Calculated properties

Compound, Symmetry, System, Theory, Result
InGaHf3N3SeBr, P-3, "wavelength: 633, thickness: 10", r2SCAN+rVV10, "CIE a* 1; b* 51; C*_ab 51; total solar absorptance of a smooth, flat surface 42 %; visible light transmittance of a film 10 nm thick 65 %; photon-energy span of the hyperbolic band 1.83 eV"
PbYMn2Te8, P4mm, "wavelength: 633, thickness: 10", r2SCAN+rVV10, "CIE a* 7; b* -20; C*_ab 21; total solar absorptance of a smooth, flat surface 47 %; visible light transmittance of a film 10 nm thick 65 %; photon-energy span of the hyperbolic band 1.64 eV"
Li2MgGa, F-43m, "wavelength: 633, thickness: 10", PBEsol, "CIE a* -11; b* -13; C*_ab 17; total solar absorptance of a smooth, flat surface 33 %; visible light transmittance of a film 10 nm thick 15 %; photon-energy span of the hyperbolic band 0.00 eV"
Bi2Hg4TaO3F7, Pc, "wavelength: 633, thickness: 10", r2SCAN+rVV10, "CIE a* -7; b* 28; C*_ab 29; total solar absorptance of a smooth, flat surface 58 %; visible light transmittance of a film 10 nm thick 71 %; photon-energy span of the hyperbolic band 2.24 eV"
Sr8MnGe, P4/nmm, "wavelength: 555, thickness: 10", r2SCAN, "CIE a* -1; b* 5; C*_ab 5; total solar absorptance of a smooth, flat surface 47 %; visible light transmittance of a film 10 nm thick 50 %; photon-energy span of the hyperbolic band 0.00 eV"
MgSc3CrZr3N8, R-3m, "wavelength: 633, thickness: 10", r2SCAN, "CIE a* -1; b* -17; C*_ab 17; total solar absorptance of a smooth, flat surface 58 %; visible light transmittance of a film 10 nm thick 84 %"
Cs2K2O, Cmcm, "wavelength: 633, thickness: 10", r2SCAN, "CIE a* 7; b* 27; C*_ab 28; total solar absorptance of a smooth, flat surface 66 %; visible light transmittance of a film 10 nm thick 83 %; photon-energy span of the hyperbolic band 0.00 eV"